Computed values

formula, space group, method, magnetic moment [μB/atom]
monoclinic SnI2Cl6, #12, optB86b-vdW, 0.0
B11 TiAg, -, r²SCAN, 0.0